Calculated properties

[r2SCAN meta-GGA] Ge3N4 (trigermanium tetranitride) (P63/m, no. 176), β-Si3N4 prototype, stretched along [2-1-10] with all other strains free to relax: true tensile stress (at 1% tensile strain) = 2.04 GPa, true tensile stress (at 2.5% tensile strain) = 5.75 GPa, true tensile stress (at 5% tensile strain) = 11.7 GPa, true tensile stress (at 7.5% tensile strain) = 17.7 GPa, true tensile stress (at 10% tensile strain) = 23.6 GPa, true tensile stress (at 12.5% tensile strain) = 28.9 GPa
[DFT (PBEsol)] Re (rhenium) (P63/mmc, no. 194), [0001] tensile deformation with full transverse and shear relaxation (remark: in r2SCAN the structure is unstable, or nearly so, even before it's strained): true tensile stress (at 1% tensile strain) = 5.90 GPa, true tensile stress (at 2.5% tensile strain) = 14.5 GPa, true tensile stress (at 5% tensile strain) = 27.4 GPa, true tensile stress (at 7.5% tensile strain) = 37.9 GPa, true tensile stress (at 10% tensile strain) = 46.2 GPa, true tensile stress (at 12.5% tensile strain) = 51.1 GPa
[r2SCAN meta-GGA] TiN (titanium(III) nitride) (Fm-3m, no. 225), ordered alloy with iridium at a site fraction x = 1/8 on the titanium sublattice, neutral Ti7IrN8 cell of symmetry Fm-3m, in tension along [100], other stresses relaxed: true tensile stress (at 27.5% tensile strain) = 24.1 GPa
[RPBE] Ti2N (dititanium nitride) (P42/mnm, no. 136), anti-rutile-type structure, in tension along [001], other stresses relaxed: true tensile stress (at 1% tensile strain) = 3.56 GPa, true tensile stress (at 2.5% tensile strain) = 8.49 GPa, true tensile stress (at 5% tensile strain) = 15.5 GPa, true tensile stress (at 7.5% tensile strain) = 21.0 GPa, true tensile stress (at 10% tensile strain) = 25.2 GPa, true tensile stress (at 12.5% tensile strain) = 28.6 GPa
[r²SCAN+rVV10] Sb2Te3 (diantimony tritelluride) (R-3m, no. 166), tetradymite structure, uniaxial tension along [2-1-10], other stresses relaxed (remark: past the first instability in r2SCAN+rVV10): true tensile stress (at 27.5% tensile strain) = 6.64 GPa
[r2SCAN meta-GGA] Sn (elemental tin) (I41/amd, no. 141), β-Sn structure, uniaxial tension along [100], other stress components relaxed (remark: past the peak, where the crystal may have given way): true tensile stress (at 5% tensile strain) = 2.21 GPa
[RPBE] NbN (niobium(III) nitride) (Fm-3m, no. 225), constant hydrostatic P = 8 GPa, tension ∥ [111], other σij relaxed, σ and ε referenced to the state under P alone (remark: in r2SCAN the structure is unstable, or nearly so, even before it's strained): true tensile stress (at 15% tensile strain) = 25.2 GPa, true tensile stress (at 17.5% tensile strain) = 32.1 GPa, true tensile stress (at 20% tensile strain) = 39.5 GPa, true tensile stress (at 22.5% tensile strain) = 47.4 GPa, true tensile stress (at 25% tensile strain) = 55.4 GPa, true tensile stress (at 27.5% tensile strain) = 62.9 GPa
[r2SCAN meta-GGA] SnO2 (P42/mnm), rutile-type structure, in tension along [100], other stresses relaxed: true tensile stress (at 1% tensile strain) = 1.27 GPa, true tensile stress (at 2.5% tensile strain) = 3.24 GPa, true tensile stress (at 5% tensile strain) = 6.58 GPa, true tensile stress (at 7.5% tensile strain) = 10.0 GPa, true tensile stress (at 10% tensile strain) = 13.3 GPa, true tensile stress (at 12.5% tensile strain) = 16.5 GPa
[r2SCAN meta-GGA] Ru (elemental ruthenium) (P63/mmc, no. 194), ordered alloy with lithium at a site fraction x = 1/16 on the ruthenium sublattice, cell formula Ru15Li, SG P-6m2, charge 0, tensile axis [0001], other σij = 0 (remark: run without spin, though a magnetic state lies lower at the highest stress): true tensile stress (at 1% tensile strain) = 4.75 GPa, true tensile stress (at 2.5% tensile strain) = 11.3 GPa, true tensile stress (at 5% tensile strain) = 20.5 GPa, true tensile stress (at 7.5% tensile strain) = 26.7 GPa, true tensile stress (at 10% tensile strain) = 29.3 GPa, true tensile stress (at 12.5% tensile strain) = 30.7 GPa
[DFT (PBEsol)] Cu (copper) (Fm-3m, no. 225), ordered alloy with silver at a site fraction x = 1/16 on the copper sublattice, Cu15Ag (neutral, Im-3m), loaded in tension along [110] with the transverse and shear stresses relaxed: true tensile stress (at 10% tensile strain) = 4.31 GPa
[RPBE] CoAl (Pm-3m), in tension along [221], other stresses relaxed: true tensile stress (at 15% tensile strain) = 25.0 GPa
[DFT (PBEsol)] HfN (hafnium(III) nitride) (Fm-3m, no. 225), [111] tensile deformation with full transverse and shear relaxation (remark: past the first instability in r2SCAN): true tensile stress (at 20% tensile strain) = 61.3 GPa, true tensile stress (at 22.5% tensile strain) = 68.0 GPa, true tensile stress (at 25% tensile strain) = 74.2 GPa, true tensile stress (at 27.5% tensile strain) = 79.7 GPa, true tensile stress (at 30% tensile strain) = 84.7 GPa, true tensile stress (at 32.5% tensile strain) = 89.1 GPa
[RPBE] Al3Sc (scandium trialuminide) (Pm-3m, no. 221), L1_2, 4 GPa constant pressure, tensile load along [111], other stress components relaxed, stress and strain referenced to the state under pressure (remark: past the first instability in r2SCAN): true tensile stress (at 32.5% tensile strain) = 17.9 GPa, true tensile stress (at 35% tensile strain) = 17.7 GPa, true tensile stress (at 37.5% tensile strain) = 17.4 GPa
[DFT (PBEsol)] NbAl3 (niobium trialuminide) (I4/mmm, no. 139), D022 structure, uniaxial tension along [100] at a constant hydrostatic pressure of 8 GPa, all other stress components relaxed, stress and strain measured from the hydrostatic state: true tensile stress (at 1% tensile strain) = 2.41 GPa, true tensile stress (at 2.5% tensile strain) = 5.96 GPa, true tensile stress (at 5% tensile strain) = 11.6 GPa, true tensile stress (at 7.5% tensile strain) = 16.8 GPa, true tensile stress (at 10% tensile strain) = 21.3 GPa, true tensile stress (at 12.5% tensile strain) = 24.6 GPa
[DFT (PBEsol)] Mo (Im-3m), ordered alloy with La on 1 of 16 Mo sites, neutral Mo15La cell of symmetry Pm-3m, in tension along [100], other stresses relaxed: true tensile stress (at 1% tensile strain) = 3.57 GPa, true tensile stress (at 2.5% tensile strain) = 8.57 GPa, true tensile stress (at 5% tensile strain) = 15.8 GPa, true tensile stress (at 7.5% tensile strain) = 21.1 GPa, true tensile stress (at 8.8% tensile strain) = 22.6 GPa, true tensile stress (at 10% tensile strain) = 23.4 GPa
[RPBE] PtAl2 (platinum dialuminide) (Fm-3m, no. 225), CaF2-type, tensile loading along [100] at a fixed hydrostatic tensile stress of 2 GPa, remaining stresses relaxed, σ and ε referenced to the hydrostatic state: true tensile stress (at 1% tensile strain) = 0.79 GPa, true tensile stress (at 2.5% tensile strain) = 1.89 GPa, true tensile stress (at 5% tensile strain) = 3.61 GPa, true tensile stress (at 7.5% tensile strain) = 5.24 GPa
[DFT (PBEsol)] InP (indium monophosphide) (F-43m, no. 216), ordered alloy with antimony at a site fraction x = 1/8 on the phosphorus sublattice, cell formula In8P7Sb, SG F-43m, charge 0, tensile axis [111], other σij = 0: true tensile stress (at 15% tensile strain) = 11.1 GPa, true tensile stress (at 16.4% tensile strain) = 11.2 GPa, true tensile stress (at 17% tensile strain) = 11.2 GPa, true tensile stress (at 17.5% tensile strain) = 11.1 GPa, true tensile stress (at 18.1% tensile strain) = 11.0 GPa, true tensile stress (at 18.8% tensile strain) = 10.5 GPa
[r2SCAN meta-GGA] PtSi (platinum monosilicide) (Pnma, no. 62), isostructural with MnP, axes chosen so that b < a < c, pulled parallel to [001], only the axial stress nonzero (remark: in r2SCAN the structure is unstable, or nearly so, even before it's strained): true tensile stress (at 12.5% tensile strain) = 16.3 GPa, true tensile stress (at 13.1% tensile strain) = 16.3 GPa
[RPBE] Rh (elemental rhodium) (Fm-3m, no. 225), under uniaxial strain perpendicular to (110), in-plane lattice parameters fixed (remark: past the first instability in r2SCAN): true tensile stress (at 48% tensile strain) = 30.4 GPa, true tensile stress (at 51% tensile strain) = 30.3 GPa, true tensile stress (at 54% tensile strain) = 30.0 GPa, true tensile stress (at 57% tensile strain) = 29.5 GPa
[DFT (PBEsol)] RuSi (ruthenium monosilicide) (Pm-3m, no. 221), [221] tensile deformation with full transverse and shear relaxation: true tensile stress (at 1% tensile strain) = 2.22 GPa, true tensile stress (at 2.5% tensile strain) = 5.69 GPa, true tensile stress (at 5% tensile strain) = 10.9 GPa
[DFT (PBEsol)] NiSi2 (nickel disilicide) (Fm-3m, no. 225), fluorite structure, uniaxial tension along [110], all other stress components relaxed: true tensile stress (at 1% tensile strain) = 1.37 GPa, true tensile stress (at 2.5% tensile strain) = 3.27 GPa, true tensile stress (at 5% tensile strain) = 6.04 GPa, true tensile stress (at 7.5% tensile strain) = 8.95 GPa, true tensile stress (at 10% tensile strain) = 12.3 GPa, true tensile stress (at 12.5% tensile strain) = 15.4 GPa
[RPBE] CdS (cadmium monosulfide) (F-43m, no. 216), [100] tensile deformation with full transverse and shear relaxation: true tensile stress (at 1% tensile strain) = 0.29 GPa, true tensile stress (at 2.5% tensile strain) = 0.75 GPa, true tensile stress (at 5% tensile strain) = 1.60 GPa, true tensile stress (at 7.5% tensile strain) = 2.55 GPa, true tensile stress (at 10% tensile strain) = 3.59 GPa, true tensile stress (at 12.5% tensile strain) = 4.72 GPa
[RPBE] VSi2 (P6222), C40 structure, in tension along [10-10], other stresses relaxed: true tensile stress (at 1% tensile strain) = 3.20 GPa, true tensile stress (at 2.5% tensile strain) = 7.46 GPa, true tensile stress (at 5% tensile strain) = 13.2 GPa, true tensile stress (at 7.5% tensile strain) = 17.6 GPa, true tensile stress (at 10% tensile strain) = 20.7 GPa, true tensile stress (at 12.5% tensile strain) = 22.7 GPa
[r2SCAN meta-GGA] ZnO (zinc monoxide) (P63mc, no. 186), wurtzite-type, uniaxial deformation normal to (11-20) without Poisson relaxation (remark: past the first instability in r2SCAN): true tensile stress (at 21% tensile strain) = 27.5 GPa, true tensile stress (at 24% tensile strain) = 27.6 GPa, true tensile stress (at 27% tensile strain) = 26.9 GPa
[r2SCAN meta-GGA] ZrN (Fm-3m), in uniaxial strain normal to (111), lateral lattice held: true tensile stress (at 1.2% tensile strain) = 5.06 GPa, true tensile stress (at 3% tensile strain) = 12.3 GPa, true tensile stress (at 6% tensile strain) = 23.1 GPa, true tensile stress (at 9% tensile strain) = 32.8 GPa, true tensile stress (at 12% tensile strain) = 41.4 GPa, true tensile stress (at 15% tensile strain) = 49.0 GPa
[RPBE] RhAl (Pm-3m), in tension along [111], other stresses relaxed: true tensile stress (at 1% tensile strain) = 2.50 GPa, true tensile stress (at 2.5% tensile strain) = 5.77 GPa, true tensile stress (at 5% tensile strain) = 10.0 GPa, true tensile stress (at 7.5% tensile strain) = 13.2 GPa, true tensile stress (at 10% tensile strain) = 15.5 GPa, true tensile stress (at 12.5% tensile strain) = 17.0 GPa
[RPBE] Ni3Sn4 (C2/m, no. 12), Ni3Sn4 prototype, axes b < c < a, β = 105°, pulled along [100] with the remaining stresses relaxed to zero: true tensile stress (at 1% tensile strain) = 1.17 GPa, true tensile stress (at 2.5% tensile strain) = 2.76 GPa, true tensile stress (at 5% tensile strain) = 5.15 GPa, true tensile stress (at 7.5% tensile strain) = 7.22 GPa, true tensile stress (at 10% tensile strain) = 8.72 GPa, true tensile stress (at 11.2% tensile strain) = 9.07 GPa
[DFT (PBEsol)] BaZrO3 (barium zirconium oxide) (Pm-3m, no. 221), cubic perovskite structure, stretched along [100] with the remaining stresses relaxed to zero: true tensile stress (at 1% tensile strain) = 2.75 GPa, true tensile stress (at 2.5% tensile strain) = 6.38 GPa
[r2SCAN meta-GGA] Mo2C (molybdenum hemicarbide) (Pbcn, no. 60), ζ-Fe2N-type, axis choice a < c < b, pulled along [001] under uniaxial-stress conditions (remark: past the first instability in r2SCAN): true tensile stress (at 15% tensile strain) = 35.3 GPa, true tensile stress (at 17.5% tensile strain) = 36.3 GPa, true tensile stress (at 20% tensile strain) = 36.9 GPa, true tensile stress (at 22.5% tensile strain) = 36.9 GPa, true tensile stress (at 25% tensile strain) = 36.3 GPa, true tensile stress (at 27.5% tensile strain) = 34.7 GPa
[r2SCAN meta-GGA] InAs (indium monoarsenide) (F-43m, no. 216), constant hydrostatic P = 4 GPa, tension ∥ [111], other σij relaxed, σ and ε referenced to the state under P alone: true tensile stress (at 25% tensile strain) = 14.3 GPa
[DFT (PBEsol)] V (vanadium metal) (Im-3m, no. 229), [111] tensile deformation with full transverse and shear relaxation: true tensile stress (at 12.5% tensile strain) = 10.8 GPa, true tensile stress (at 15% tensile strain) = 14.7 GPa, true tensile stress (at 17.5% tensile strain) = 18.4 GPa, true tensile stress (at 20% tensile strain) = 21.8 GPa, true tensile stress (at 22.5% tensile strain) = 24.9 GPa, true tensile stress (at 25% tensile strain) = 27.7 GPa
[r2SCAN meta-GGA] SiC (P63mc), 6H polytype, in tension along [0001], other stresses relaxed: true tensile stress (at 1% tensile strain) = 5.58 GPa, true tensile stress (at 2.5% tensile strain) = 13.5 GPa, true tensile stress (at 5% tensile strain) = 25.2 GPa, true tensile stress (at 7.5% tensile strain) = 35.0 GPa, true tensile stress (at 10% tensile strain) = 42.3 GPa, true tensile stress (at 12.5% tensile strain) = 47.1 GPa